DFT results

r2SCAN+rVV10 gives Y2RbTe5 in #42 (remark: the magnetic order is undecided) a total magnetic moment per atom of 0.0 μB per atom.